First-principles data

Formula & Case & Method & Remark & Equilibrium N-H bond length, charge state 0 [angstrom] & ωe of the N-H stretch, charge state 0 [1/cm] & N-H stretching-mode wavenumber including anharmonicity, charge state 0 [1/cm] & Harmonic N-D bond-stretching wavenumber, charge state q = 0 [1/cm] & Anharmonic stretch wavenumber of the N-D bond, charge 0 [1/cm] \\
\hline
N dangling bond (backed by two Si) with added H near the interface of Si3N4 on the polar faces of GaN & depth 2.7 Å in a-Si3N4 from interface 1 with the Ga face (0001) of GaN & r2SCAN meta-GGA & one site in one model; this method missed its lab check & 1.024 & 3275 & 3048 & 2393 & 2272 \\
a regular Si-Si bond with added H and NH2 near the interface of nitrided SiO2 on Si(001) & 1.2 Å into the Si from interface 1 & r2SCAN meta-GGA & one site in one model; this method missed its lab check & 1.013 & 3528 & 3382 & 2578 & 2499 \\
V_O+NH defect near the interface of monoclinic-phase HfO2(001) on amorphous SiO2 & 2.0 Å into the a-SiO2 from interface 1 & r2SCAN meta-GGA & one site in one model; this method missed its lab check & 1.016 & 3504 & 3362 & 2560 & 2484 \\
N on O's site with added H near the interface of amorphous Al2O3 on β-Ga2O3(-201) & at a depth of 1.1 Å inside the β-Ga2O3, measured from interface 1 & r2SCAN meta-GGA & one site in one model; this method missed its lab check & 1.022 & 3305 & 3089 & 2415 & 2300 \\